perovskite MnVO3 (Pnma)
functional: r²SCAN
volume per atom: 10.7 Å3/atom

Sc2NH3 (P-3m1)
functional: r²SCAN
volume per atom: 8.1 Å3/atom